α-cristobalite SiO2(101) with 4.9 single silanols per nm², N atom (in NH2; bonded to 2 H, and to O of the surface; accepting an H bond from O, donating an H bond to O) of reacted NH (turned into NH2 (with H from the slab, on O)), coverage 0.61 per nm² by HSE06 ΔSCF on r²SCAN+rVV10 geometries (remark: not checked against measurements; other products may be lower) => N 1s BE shift from N with 3 bonded H neighbors in NH3 vapor 1.42 eV